First-principles data

GaN, (Si_Ga–Mn_Ga) defect complex, charge +1, Cs symmetry
functional: RPBE at r2SCAN's lattice
mean Si–N distance (defect Si to 4 N neighbours): 1.776 Å